| formula | symmetry | case | functional | remark | result |
|---|---|---|---|---|---|
| Al | Fm-3m | randomly placed Ag atoms on Al sites, 2.9 per 100 lattice sites, atoms at rest, averaged over directions | LDA + Kubo-Greenwood on PBEsol geometries | - | ρ$_{0}$ 2.7 μΩ·cm; concentration-normalised residual resistivity of the defects 0.94 μΩ cm per % of sites |
| Al2Sc | Fd-3m | antisite disorder, long-range order parameter 0.01, where 1 is ordered and 0 random, atoms at rest, averaged over directions | PBEsol + Kubo-Greenwood | not checked against measurements; the lattice partly rebuilt itself on relaxing; a cell changed shape, which a film might not allow | ρ$_{0}$ 135 μΩ·cm |
| CuAl2 | I4/mcm | randomly placed In atoms on Al sites, 24.8 per 100 lattice sites, or 37% of the Al sites, atoms at rest, averaged over directions | r2SCAN + Kubo-Greenwood on PBEsol geometries | - | ρ$_{0}$ 5.7 μΩ·cm; concentration-normalised residual resistivity of the defects 0.23 μΩ cm per % of sites |
| TiSi$_{2}$ | Fddd, #70 | randomly distributed substitutional Re on Ti sites, 11.9 per 100 lattice sites, or 36% of the Ti sites, atoms at rest, averaged over directions | r2SCAN + Kubo-Greenwood on PBEsol geometries | - | ρ$_{0}$ 264 μΩ·cm; concentration-normalised residual resistivity of the defects 22 μΩ cm per % of sites |
| NiAl | Pm$\bar{3}$m, #221 | randomly distributed substitutional Cu on Ni sites, 6.1 per 100 lattice sites, or 12% of the Ni sites, atoms at rest, averaged over directions | LDA + Kubo-Greenwood on PBEsol geometries | - | ρ$_{0}$ 3.6 μΩ·cm; concentration-normalised residual resistivity of the defects 0.59 μΩ cm per % of sites |
| Ir | Fm$\bar{3}$m, #225 | randomly distributed substitutional Pt on Ir sites, 5.8 per 100 lattice sites, atoms at rest, averaged over directions | PBEsol + Kubo-Greenwood | spin-orbit coupling, which is left out, would probably raise it | ρ$_{0}$ 3.5 μΩ·cm; concentration-normalised residual resistivity of the defects 0.61 μΩ cm per % of sites |
| Ni$_{3}$Al | Pm$\bar{3}$m, #221 | randomly distributed O interstitials, 5.8 per 100 lattice sites, begun with parallel moments, atoms at rest, averaged over directions, two spin channels in parallel | LDA + Kubo-Greenwood on PBEsol geometries | not checked against measurements; spin mixing could raise it; any ferromagnetism of this host is weak, and may not be real | ρ$_{0}$ 113 μΩ·cm; concentration-normalised residual resistivity of the defects 20 μΩ cm per % of sites |
| Ru$_{72}$Si$_{18}$O$_{10}$ in the amorphous state | - | melt-quenched, atoms at rest | PBEsol + Kubo-Greenwood | the same calculation in r2SCAN missed its lab check on glasses; its elements have begun to separate, so it may depend on the cell's size; a learned potential made the glass | zero-temperature resistivity 145 μΩ·cm |
| Al$_{3}$V | I4/mmm, #139 | disorder due to antisite defects, D022 structure, long-range order parameter 0.75, where 1 is ordered and 0 random, begun with parallel moments, atoms at rest, averaged over directions, two spin channels in parallel | r2SCAN + Kubo-Greenwood on PBEsol geometries | not checked against measurements; spin mixing could raise it; unreliable and perhaps mostly an artifact, as the method gives even the perfect crystal a sizable resistivity; the host has few or slow carriers, so it may be off severalfold; some moments ended antiparallel, which may not be the lowest order; this functional tends to overestimate metals' moments | ρ$_{0}$ 275 μΩ·cm |
| Ta | Im$\bar{3}$m, #229 | randomly distributed substitutional Ru on Ta sites, 6.0 per 100 lattice sites, atoms at rest, averaged over directions | PBEsol + Kubo-Greenwood | - | ρ$_{0}$ 9.9 μΩ·cm; concentration-normalised residual resistivity of the defects 1.7 μΩ cm per % of sites |